Simulation summary

## InAuZrTe₃ (010) (space group Cmcm), 22.4 Å thick layer
r²SCAN results
mean distance to the nearest neighbour: 2.873 Å
distance between the film's outermost nuclei: 21.78 Å
shortest distance between two atoms: 2.709 Å

## HfNb₁₁ (010) (space group Cmmm), 20.9 Å thick layer
r²SCAN results
mean distance to the nearest neighbour: 2.802 Å
distance between the film's outermost nuclei: 18.65 Å
shortest distance between two atoms: 2.740 Å

## BaSi2, (010) film, about 8 Å thick, with Sr for the outermost Ba
GGA-PBEsol results
mean distance to the nearest neighbour: 2.627 Å
height between the outermost atoms: 6.582 Å
distance from a replaced site to the nearest atom of the rest of the film: 3.075 Å

## rutile HfO₂ (001) (space group P4₂/mnm), 4.8 Å thick layer
r²SCAN results
mean distance to the nearest neighbour: 1.985 Å
distance between the film's outermost nuclei: 3.077 Å
shortest distance between two atoms: 1.967 Å

## BaCu₂HfSe₄ (001) (space group I222), 4.2 Å thick layer
HSE results
mean distance to the nearest neighbour: 2.476 Å
distance between the film's outermost nuclei: 2.794 Å
shortest distance between two atoms: 2.326 Å

## Tl₂CdGeS₄ (001) (space group I4̄2m), 16.2 Å thick layer
r²SCAN results
mean distance to the nearest neighbour: 2.507 Å
distance between the film's outermost nuclei: 15.84 Å
shortest distance between two atoms: 2.192 Å

## 4H hexagonal Ag (112̄0), 4.3 Å thick layer
r²SCAN results
mean distance to the nearest neighbour: 2.812 Å
distance between the film's outermost nuclei: 2.794 Å
shortest distance between two atoms: 2.768 Å

## TaRu₂Ge (100) (space group I4/mmm), 4.1 Å thick layer
r²SCAN results
mean distance to the nearest neighbour: 2.464 Å
distance between the film's outermost nuclei: 2.614 Å
shortest distance between two atoms: 2.428 Å

## LaAgZn₂ (100) (space group Pnma), 10.5 Å thick layer
r²SCAN results
mean distance to the nearest neighbour: 2.741 Å
distance between the film's outermost nuclei: 9.781 Å
shortest distance between two atoms: 2.586 Å

## TiVO₄ (010) (space group Pmc2₁), 8.7 Å thick layer
HSE results
mean distance to the nearest neighbour: 1.721 Å
distance between the film's outermost nuclei: 8.373 Å
shortest distance between two atoms: 1.604 Å

## Ru₂PtNiAl₄ (110) (space group P4/mmm), 8.5 Å thick layer
r²SCAN results
mean distance to the nearest neighbour: 2.515 Å
distance between the film's outermost nuclei: 6.470 Å
shortest distance between two atoms: 2.412 Å

## RbK3Ga4H4 (space group Pm)
r²SCAN results
remark: doubtful
mean distance to the nearest neighbour: 2.059 Å